Formula & Symmetry & System & Method & Remark & Result \\
\hline
decomposition of adsorbed COH to adsorbed OH and adsorbed atomic carbon on Al/Ir-terminated IrAl(110) & - & - & optB88-vdW//rev-vdW-DF2 & not checked against measurements & ΔE$_{rxn}$ (species adsorbed separately) 0.27 eV \\
bare Ru(0001) & - & O atom (bonded to C, and to Ru of the surface; one of 3 alike) of intact adsorbed W(CO)6, coverage 0.99 per nm² & r2SCAN ΔSCF on r2SCAN+rVV10 geometries & its lab check passed, but had no case like this; at best metastable, as a reacted form is lower & O 1s core-level binding energy relative to E$_F$ (calibrated against one experimental peak) 530.81 eV \\
amorphous HfO$_2$ surface with an OH density of 6.7 nm⁻² & - & reaction HfCl4 → HfCl3* + Cl* at a full inhibitor layer of (dimethylamino)trimethylsilane (bound by SiMe3(NMe2) + H* → SiC3H9* + C2H7N; 2.5 per nm²), less one molecule per cell,, supercell area 1.19 nm², p$_{gas}$ = 10 Pa & transition-state theory on rev-vdW-DF2//r2SCAN+rVV10 & not checked against measurements; an unconfirmed saddle; one patch of a glass that a learned potential made; with estimated vibrations & Arrhenius activation energy of the reaction from the adsorbed state at 250 °C 1.00 eV; log10 k$_{fwd}$ (k$_{fwd}$ in s⁻¹, adsorbed reactant) at 250 °C 3.1; log10 of the site-normalised forward rate (s⁻¹) at 250 °C, reverse step neglected 3.1 \\
reaction Y(SH)$_3$(g) + e⁻ → Y(SH)$_2$⁻(g) + SH(g) & - & - & ωB97M-V//ωB97X-D3(BJ) & not checked against measurements & E$_{th}$ (thermochemical, 0 K) 2.60 eV \\
interstitial O$_2$ molecule in amorphous In-Ga-Zn oxide (In:Ga:Zn = 5:1:3) & - & charge -1, as a superoxide ion, with O bonded to Zn at 2.09 Å, and O bonded to Zn at 2.27 Å, In at 2.37 Å & r²SCAN & a learned potential made the glass & d_O–O 1.327 Å; highest harmonic wavenumber of the defect with the host atoms frozen 1160 cm^-1; avg. Bader charge per atom of that O -0.41 e \\
Si(100)-(2×1):H (one H on each dimer atom) with 0.8 H per nm² replaced by F & - & lateral cell area of 1.18 nm² & HSE06//r2SCAN+rVV10 & r2SCAN+rVV10 missed its lab check on level shifts & valence-band maximum (VBM) of the upper half-slab on the absolute vacuum scale -5.65 eV; E$_{LUMO}$ − E$_{vac}$ for the upper half of the slab -3.81 eV \\
reaction BrCN(g) + e⁻ → CN(g) + Br⁻(g) & - & parent molecule: cyanogen bromide & CCSD(T)//ωB97X-D3(BJ) & not checked against measurements & E$_{th}$ (thermochemical, 0 K) 0.45 eV \\
CoSi2 & Fm-3m & Ni migration by the vacancy mechanism, on Co's site, paired with a vacancy of Co & optB86b-vdW on r2SCAN geometries & the same calculation in r2SCAN missed its lab check; an upper bound & extrinsic diffusion activation energy (fixed vacancy concentration) 2.51 eV \\
underdense amorphous InGaZnO$_4$ of density 5.53 g/cm³ & - & In atom (neighbours O at 2.08, 2.15, 2.17, 2.22, 2.31 and 2.32 Å; nearest metal Zn at 3.23 Å; 2.85 Å from the defect) at interstitial H (charge +1; as a hydroxyl; nearest metals Zn at 2.6 Å, In at 2.7 Å, In at 2.8 Å, Ga at 3.2 Å and Ga at 3.2 Å) & HSE06 on r2SCAN geometries & such values missed their lab check, which had only other elements; a learned potential made the glass; includes a lasting rearrangement of the glass & ¹¹⁵In NQCC (C_Q) -259 MHz; EFG asymmetry parameter η 0.82 \\
Nb & Im$\bar{3}$m & freestanding NW (wire axis ∥ [100], D = 0.79 nm), periodic cell containing 9 atoms & r²SCAN & magnetic here, unlike the bulk, perhaps spuriously; functionals differ widely on its moments; another spin state competes & density of states at the Fermi level 1.05 states/(eV atom) \\
product complex of the gas-phase protolysis Ru(EtCp)2 + HCl → Ru(EtCp)Cl + EtCpH & - & singlet; EtCpH: 1-ethylcyclopentadiene & PBE0-D3(BJ)//ωB97X-D3(BJ) & not checked against measurements & ΔH_298 with respect to the isolated reactants 29.5 kJ/mol \\
interstitial H in amorphous In-Ga-Zn oxide (In:Ga:Zn = 3:1:1) & - & mean over sites & HSE06 (relaxed in HSE06) & a learned potential made the glass; not checked against measurements; some of its traps are shallow in r2SCAN, and may ionise in a larger cell & energy difference at charge -1 (hydroxyl next to two trapped electrons minus hydride) -0.43 eV \\